{"compound": "Sr2Mn3(HPO4)2(PO4)2", "space_group": "P21/c", "method": "r²SCAN+U", "calculated lowest direct bandgap [eV]": 4.22}
{"compound": "Ag2FeSiS4", "space_group": "Pc", "method": "HSE06", "calculated lowest direct bandgap [eV]": 2.90}
{"compound": "LaScO2Te", "space_group": "#63", "method": "HSE06", "calculated lowest direct bandgap [eV]": 2.34, "calculated electronic band gap Eg with SOC included [eV]": 2.04, "calculated minimum direct band gap with spin-orbit coupling [eV]": 2.12}
{"compound": "Bi2O2S (bismuth oxysulfide)", "space_group": "#164", "method": "GW (G0W0@r²SCAN)", "calculated lowest direct bandgap [eV]": 2.79, "quasiparticle renormalization factor Z at the VBM": 0.76, "quasiparticle residue at the bottom of the conduction band": 0.81, "calculated electronic band gap Eg with SOC included [eV]": 1.86, "calculated minimum direct band gap with spin-orbit coupling [eV]": 1.99}
{"compound": "V4O7F5", "space_group": "P1", "method": "HSE06", "calculated lowest direct bandgap [eV]": 2.33}
{"compound": "Ra2YbBiO6", "space_group": "Fm-3m", "method": "HSE06", "calculated lowest direct bandgap [eV]": 3.16}
{"compound": "K2CaPaS4 (potassium calcium protactinium sulfide)", "space_group": "#10", "method": "HSE06", "calculated lowest direct bandgap [eV]": 2.06}
{"compound": "C16H21NO2", "space_group": "#4", "method": "HSE06", "calculated lowest direct bandgap [eV]": 4.97, "calculated electronic band gap Eg with SOC included [eV]": 4.88}
{"compound": "Sr3LuCrO6 (strontium lutetium chromium oxide)", "space_group": "#167", "method": "HSE06", "calculated lowest direct bandgap [eV]": 4.82}
{"compound": "KHg2Np3Cl12 (potassium mercury neptunium chloride)", "space_group": "#12", "method": "r²SCAN+U", "calculated lowest direct bandgap [eV]": 0.36, "calculated electronic band gap Eg with SOC included [eV]": 0.18}
{"compound": "C3H11MnNO8P2", "space_group": "#2", "method": "r²SCAN+U+rVV10", "calculated lowest direct bandgap [eV]": 4.39}
{"compound": "SrP2O6 (strontium metaphosphate)", "space_group": "#4", "method": "r2SCAN", "calculated lowest direct bandgap [eV]": 6.55}
{"compound": "Ba2Np3S8 (barium neptunium sulfide)", "space_group": "#12", "method": "HSE06", "calculated lowest direct bandgap [eV]": 2.24}
{"compound": "Ba5Pb2I2 (barium lead iodide)", "space_group": "#64", "method": "r²SCAN+rVV10", "calculated lowest direct bandgap [eV]": 0.14, "calculated electronic band gap Eg with SOC included [eV]": 0.00}
{"compound": "BaLa2F8 (barium lanthanum fluoride)", "space_group": "#12", "method": "HSE06", "calculated lowest direct bandgap [eV]": 9.10, "calculated electronic band gap Eg with SOC included [eV]": 9.02}
{"compound": "Na2SnCl6 (sodium hexachlorostannate(IV))", "space_group": "#14", "method": "r²SCAN+rVV10", "calculated lowest direct bandgap [eV]": 3.58, "calculated electronic band gap Eg with SOC included [eV]": 3.57}